orthorhombic Fe2Co4Si3Ge [Pmm2, No. 25] / r2SCAN (remark: doubtful: it includes the strain energy of another functional's geometry) / energy of mixing from FeCo2Ge2 and FeCo2Si2 in the Pmma structure: 8.811 meV/atom